Calculated properties

Task: estimate the DFT-PBEsol result for a neutral tantalum vacancy (VTa) (site 2 of 2) in triclinic C<sub>6</sub>Ta<sub>3</sub>Ti<sub>2</sub>W (P-1, No. 2) (24-atom simulation cell).
Answer: density of states within about 0.4 eV of the Fermi level 0.283 states/eV per atom

Task: estimate the SCAN result for tin replacing copper (SnCu) in trigonal Al<sub>3</sub>Cu<sub>2</sub> (P-3m1, No. 164) (1 in every 12 substituted).
Answer: density of states within about 0.4 eV of the Fermi level 0.280 states/eV per atom

Q: What does OFR2 give for neutral boron at an interstitial site (B<sub>i</sub>) in cubic Ir<sub>7</sub>Si (Fm-3m, No. 225) (32-atom simulation cell)?
A: The density of states within about 0.4 eV of the Fermi level is 0.715 states/eV per atom.

Q: What does r2SCAN+SOC give for a neutral silicon vacancy (VSi) (site 3 of 5) in orthorhombic Si<sub>5</sub>Sn (Cmc2<sub>1</sub>, No. 36) (36-atom simulation cell) (remark: doubtful: a label or description may not fit the structure that was computed)?
A: The density of states within about 0.4 eV of the Fermi level is 0.184 states/eV per atom.

Q: What does HSE12s give for tin replacing zinc (SnZn) in tetragonal GaIr<sub>2</sub>Zn<sub>2</sub> (P4/mbm, No. 127) (1 in every 12 substituted)?
A: The density of states within about 0.4 eV of the Fermi level is 0.214 states/eV per atom.

Task: estimate the BEEF-vdW result for a neutral Si vacancy in U4Re7Si6 (Im-3m) (34-atom cell).
Answer: density of states within about 0.4 eV of the Fermi level 1.071 states/eV per atom

Q: What does HISS give for phosphorus replacing arsenic (PAs) (next to 2 Hf and 4 La) in tetragonal As<sub>5</sub>HfLa<sub>4</sub> (I4, No. 79) (1 in every 15 substituted)?
A: The density of states within about 0.4 eV of the Fermi level is 0.197 states/eV per atom.

Q: What does optB88-vdW give for Sn5Ge2Si5 (Pm)?
A: The density of states within about 0.4 eV of the Fermi level is 0.102 states/eV per atom.

Task: estimate the DFT-r2SCAN result for a neutral C interstitial in Ru6Pt (C2/m) (35-atom cell).
Answer: density of states within about 0.4 eV of the Fermi level 0.929 states/eV per atom

Q: What does SOGGA11 give for Ta4AlC3 (P63/mmc)?
A: The density of states within about 0.4 eV of the Fermi level is 0.320 states/eV per atom.

Task: estimate the HSE03 result for manganese replacing cobalt (MnCo) in tetragonal Co<sub>2</sub>HfSi<sub>2</sub> (I4/mmm, No. 139) (1 in every 10 substituted).
Answer: density of states within about 0.4 eV of the Fermi level 0.322 states/eV per atom

Q: What does LAK give for ScPt5P (P4/mmm)?
A: The density of states within about 0.4 eV of the Fermi level is 0.214 states/eV per atom.

Task: estimate the DFT-r2SCAN result for rhombohedral CoHf<sub>2</sub>NiSi<sub>2</sub> (R3m, No. 160).
Answer: density of states within about 0.4 eV of the Fermi level 0.762 states/eV per atom, spin polarisation near the Fermi level -33.59 % and largest spin moment on one atom 0.653 μB

Task: estimate the vdW-DF3-opt2 result for Be substituting for Si in Co2AlSi2 (P-3m1) (25% Be).
Answer: density of states within about 0.4 eV of the Fermi level 0.596 states/eV per atom

Q: What does DFT-HSE06 give for a calcium substitutional (CaAu) in fcc gold (6.25% Ca substitution)?
A: The density of states within about 0.4 eV of the Fermi level is 0.251 states/eV per atom.

Task: estimate the r2SCAN+rVV10 result for chlorine replacing sulfur (ClS) (site 6 of 8) in trigonal MoS<sub>8</sub>Ta<sub>2</sub>W (P3m1, No. 156) (1 in every 32 substituted) (remark: doubtful: the cells may differ in a second way, such as a distortion that only some of them made, so their differences needn't come from the stated change).
Answer: density of states within about 0.4 eV of the Fermi level 0.344 states/eV per atom

Task: estimate the AM05 result for bromine replacing tellurium (BrTe) (4-fold site) in triclinic Te<sub>3</sub>TiZr (P-1, No. 2) (1 in every 18 substituted).
Answer: density of states within about 0.4 eV of the Fermi level 0.765 states/eV per atom

Q: What does TM give for aluminum replacing germanium (AlGe) (3-fold site) in triclinic Ge<sub>2</sub>SbSe<sub>3</sub> (P-1, No. 2) (1 in every 12 substituted)?
A: The density of states within about 0.4 eV of the Fermi level is 0.231 states/eV per atom.

Q: What does DFT-r2SCAN give for ZrRuSi (P21/m)?
A: The density of states within about 0.4 eV of the Fermi level is 0.485 states/eV per atom.

Task: estimate the r2SCAN+rVV10 result for monoclinic CrN<sub>3</sub>Ti<sub>2</sub> (C2/m, No. 12).
Answer: density of states within about 0.4 eV of the Fermi level 0.391 states/eV per atom, spin polarisation near the Fermi level -17.54 % and largest spin moment on one atom 2.233 μB

Q: What does BEEF-vdW give for a neutral V vacancy (site 3 of 3) in V5Ga2C3 (R-3m) (40-atom cell)?
A: The density of states within about 0.4 eV of the Fermi level is 0.501 states/eV per atom.

Q: What does OFR2 give for cubic Cu<sub>4</sub>MgTa (F-43m, No. 216)?
A: The density of states within about 0.4 eV of the Fermi level is 0.676 states/eV per atom.

Q: What does WC give for tetragonal Ge<sub>2</sub>Nb<sub>2</sub>Ti (P4/mbm, No. 127)?
A: The density of states within about 0.4 eV of the Fermi level is 0.435 states/eV per atom.

Q: What does r2SCAN+rVV10 give for HfTi4Te10 (P-3m1)?
A: The density of states within about 0.4 eV of the Fermi level is 0.449 states/eV per atom.

Task: estimate the DFT-r2SCAN result for neutral oxygen at an interstitial site (O<sub>i</sub>) in orthorhombic Al<sub>2</sub>Mo (Cmcm, No. 63) (36-atom simulation cell).
Answer: density of states within about 0.4 eV of the Fermi level 0.304 states/eV per atom

Q: What does DFT-PBEsol give for antiperovskite InNNi<sub>3</sub>?
A: The density of states within about 0.4 eV of the Fermi level is 0.453 states/eV per atom.

Q: What does HISS give for aluminum replacing silicon (AlSi) (5-fold site) in tetragonal Ir<sub>4</sub>NbSi<sub>3</sub>Y<sub>2</sub> (P-4m2, No. 115) (1 in every 12 substituted)?
A: The density of states within about 0.4 eV of the Fermi level is 0.412 states/eV per atom.

Task: estimate the DFT-r2SCAN result for orthorhombic Nb<sub>4</sub>RuV (Cmmm, No. 65).
Answer: density of states within about 0.4 eV of the Fermi level 0.828 states/eV per atom and energy of mixing from Nb5Ru and V5Ru in the Cmmm structure 43.78 meV/atom

Task: estimate the DFT-PBEsol result for copper replacing nickel (CuNi) (site 1 of 3) in rhombohedral Mg<sub>3</sub>Ni<sub>5</sub>O<sub>8</sub> (R-3m, No. 166) (1 in every 10 substituted) (remark: not the ground state; doubtful: the moment doesn't fit the electron count, so bands are partly filled on this k-mesh).
Answer: density of states within about 0.4 eV of the Fermi level 0.210 states/eV per atom, spin polarisation near the Fermi level -14.35 %, net spin moment of the cell 16.34 μB and largest spin moment on one atom 1.564 μB

Task: estimate the DFT (LDA) result for lead replacing gallium (PbGa) in cubic Cr<sub>4</sub>GaW (F-43m, No. 216) (1 in every 4 substituted).
Answer: density of states within about 0.4 eV of the Fermi level 0.848 states/eV per atom

Task: estimate the DFT-PBEsol result for LaYSeS (R3m).
Answer: density of states within about 0.4 eV of the Fermi level 0.459 states/eV per atom

Task: estimate the r2SCAN+rVV10 result for a neutral gallium antisite on the cobalt site (GaCo) in rhombohedral Co<sub>3</sub>Ga<sub>3</sub>Ge (R-3m, No. 166) (28-atom simulation cell).
Answer: density of states within about 0.4 eV of the Fermi level 0.428 states/eV per atom, spin polarisation near the Fermi level -6.48 %, net spin moment of the cell 6.724 μB and largest spin moment on one atom 0.733 μB